Computed values

At the DFT (r2SCAN) level, K3ScF6 (Ia-3) shows a mass per unit volume of 2.48 g/cm³, an E_compound − E_competing phases of 41 meV atom⁻¹ and a cohesive energy per atom of 4.71 eV per atom.
According to r²SCAN+rVV10, GeSe (P213) has a mass per unit volume of 5.34 g/cm³ and a cohesive energy per atom of 3.56 eV per atom. Measurements on GeSe (Pnma) find a cohesive energy of 642 kJ/mol (heats of formation). Measurements on GeSe (orthorhombic, Pnma) find a density of 5.52 g/cm³.